DFT results

Q: What does r2SCAN+U give for orthorhombic Ni5ZrO4(BO3)2 [No. 62]?
A: The formation energy is -2.07 eV per atom.

Task: estimate the r2SCAN meta-GGA result for Nb18Ga11Sb [C2].
Answer: formation energy -0.42 eV per atom

Task: estimate the r2SCAN meta-GGA result for orthorhombic CrNiB [No. 63] (spin-paired calculation).
Answer: formation energy -0.20 eV per atom

Q: What does r2SCAN+rVV10 give for Ba3V2O8 [R-3m]?
A: The formation energy is -3.20 eV per atom.

Task: estimate the r2SCAN+rVV10 result for BaPdSb2 [P4/nmm].
Answer: formation energy -0.80 eV per atom

Task: estimate the r2SCANh result for orthorhombic NaCuTiS3 [No. 62].
Answer: formation energy -1.28 eV per atom

Q: What does r2SCAN+rVV10 give for fluoborite (Mg3(BO3)F3)?
A: The formation energy is -3.38 eV per atom.

Task: estimate the r2SCAN meta-GGA result for cubic Ho2CdS4 [No. 227].
Answer: formation energy -1.96 eV per atom

Q: What does r2SCANh give for orthorhombic Ca2BiO2(AsO4) [No. 36]?
A: The formation energy is -2.30 eV per atom.

Q: What does r2SCAN meta-GGA give for Sc2Zr3N4 [P-3m1]?
A: The formation energy is -1.85 eV per atom.

Q: What does r2SCAN+rVV10 give for orthorhombic KGaSb4 [No. 62]?
A: The formation energy is -0.31 eV per atom.

Task: estimate the r2SCAN+rVV10 result for orthorhombic YPtCu [No. 63].
Answer: formation energy -0.84 eV per atom

Q: What does r2SCAN meta-GGA give for tetragonal Hf2IrN2 [No. 139]?
A: The formation energy is -1.57 eV per atom.

Task: estimate the r2SCAN+rVV10 result for rhombohedral La2I2Br [No. 166].
Answer: formation energy -1.59 eV per atom

Q: What does r2SCAN meta-GGA give for cubic HfCoPb [No. 216] (spin-paired calculation)?
A: The formation energy is -0.04 eV per atom.

Task: estimate the r2SCAN meta-GGA result for cubic CaMg3 [No. 225].
Answer: formation energy -0.05 eV per atom

Task: estimate the r2SCAN+rVV10 result for NbGaGe [Cmcm].
Answer: formation energy -0.38 eV per atom

Task: estimate the r2SCAN meta-GGA result for tetragonal Nd2MgIr2 [No. 127].
Answer: formation energy -0.56 eV per atom

Q: What does r2SCAN meta-GGA give for Y2PdGe [P21/m]?
A: The formation energy is -0.98 eV per atom.

Q: What does r2SCAN meta-GGA give for orthorhombic Ti3MoIr2 [No. 65]?
A: The formation energy is -0.81 eV per atom.

Q: What does r2SCAN meta-GGA give for antiperovskite La3InN [Pm-3m]?
A: The formation energy is -1.04 eV per atom.

Q: What does HSEsol give for tetragonal Mg8GaSn7As16 [No. 82]?
A: The formation energy is -0.36 eV per atom.

Task: estimate the HSE06 hybrid DFT result for BaWN3 [P21/c].
Answer: formation energy -0.60 eV per atom

Task: estimate the r2SCAN meta-GGA result for cubic Nb3Al2N [No. 213].
Answer: formation energy -0.80 eV per atom

Q: What does r2SCAN meta-GGA give for tetragonal Ni47Cu16In [No. 139]?
A: The formation energy is 0.06 eV per atom.

Q: What does r2SCANh give for monoclinic ordered Ga0.75Al0.25Nb3O9 [No. 8]?
A: The formation energy is -2.71 eV per atom.

Task: estimate the r2SCAN meta-GGA result for La2Pt3Si [R-3m].
Answer: formation energy -1.09 eV per atom

Q: What does r2SCAN meta-GGA give for PtTl [P63/mmc]?
A: The formation energy is -0.19 eV per atom.

Task: estimate the r2SCANh result for cubic BaMg24Zn7S32 [No. 215].
Answer: formation energy -1.52 eV per atom

Task: estimate the r2SCAN meta-GGA result for Ga7Ta8ReF48 [P1].
Answer: formation energy -2.97 eV per atom

Task: estimate the HSE06+D3 result for orthorhombic CuHgInTe3 [No. 20].
Answer: formation energy -0.28 eV per atom

Task: estimate the r2SCAN meta-GGA result for rhombohedral Co24CS32 [No. 166] (spin-paired calculation).
Answer: formation energy -0.41 eV per atom